Computed values

compound; case; method; remark; highest filled level relative to the polar Pca21 film's (aligned at the anions) [eV]; lowest empty level relative to the polar Pca21 film's (aligned at the anions) [eV]
monoclinic (P21/c) HfO2 with Gd on 6.25% of the cation sites and compensating vacancies on 1.56% of the O sites; clamped to the polar phase's (001) plane at -2% biaxial strain, in its own lowest orientation, one quasi-random Hf30Gd2O63 cell; HSE06 on r2SCAN+rVV10 geometries; "not checked against measurements; 4f levels left out"; -0.08; 0.43
polar orthorhombic (Pca21) Hf0.5Zr0.5O2 with Ba on 3.12% of the cation sites and compensating vacancies on 1.56% of the O sites; clamped to the polar phase's (111) plane at +2% biaxial strain, in its own lowest orientation, one quasi-random Zr16Hf15BaO63 cell; HSE06 on r2SCAN+rVV10 geometries; not checked against measurements; 0.00; 0.00
antipolar orthorhombic (Pbca) HfO2 doped with 6.25 cat.% Mg, charge-compensated by oxygen vacancies on 3.12% of the O sites; polar-phase (001) in-plane lattice, ε_∥ = -2%, this phase in its lowest-energy epitaxial orientation, single quasirandom Hf30Mg2O62 supercell; HSE06 on r2SCAN+rVV10 geometries; not checked against measurements; -0.17; -0.04
polar orthorhombic HfO2 (space group Pca2_1) with 6.25% of the cations replaced by La and 6.25% by Ta; polar-phase (001) in-plane lattice, ε_∥ = -2%, this phase in its lowest-energy epitaxial orientation, single quasirandom Hf28La2Ta2O64 supercell; HSE06 on r2SCAN+rVV10 geometries; not checked against measurements; -0.05; -0.07